splitting of surface-bound MoO into adsorbed molybdenum and oxygen atoms on Mo(111) by rev-vdW-DF2 -> Mo-O bond length in the transition state (breaking bond) 3.62 angstrom, rigid-slab imaginary frequency at the first-order saddle point, given as a positive number 109 cm^-1, net QTAIM charge on the adsorbate in the transition state -0.99 e, ΔZPE‡ (forward) -0.01 eV